Simulation summary

formula; space group; case; functional; result
HfSiGe₂; P4̄m2; -; PBEsol; "DOS near EF (about ±0.2 eV) 0.471 states/eV per atom; mean Fermi velocity ⟨vF⟩ 3.181 10⁵ m/s"
GeWSe₄; P2/m; -; vdW-DF; calculated bandgap 0.0 eV
MnFe₂Co; R3̄m; ε_[112̄0] = -2%, uniaxial; MACE-MPA-0 (machine-learned potential); "strain energy 1.462 meV per atom; uniaxial normal stress (compression negative) -2.602 GPa"
matlockite-type SrFBr; -; under +1.8% shear between [001] and [110]; HSE06@PBE; calculated minimum direct band gap 6.390 eV
HfTiN; Pmn2₁; -; PET-OMat-S (machine-learned potential); K0 189 GPa
WTiO₄; Cmmm; uniaxial ε_[100] = -3%, ε⊥ = 0; PBEsol; DOS near EF (about ±0.2 eV) 0.580 states/eV per atom
Sr2RuSnO6; I4/m; -; PBEsol; atomic volume 13 A^3/atom
CoRhPt₂Cu₂; Pmm2; with the lattice vectors of CoRhNi₂Cu₂; PBEsol; "DOS near EF (about ±0.2 eV) 1.063 states/eV per atom; spin polarisation near the Fermi level -23.31 %; largest on-site spin moment 1.592 μB"